Computed values

r2SCAN meta-GGA run on intermetallic Mg2Pd2Al (space group Immm), +0.5% uniaxial strain along [001] (remark: without LO-TO splitting) finished: highest-frequency Γ mode without LO–TO splitting = 372 cm-1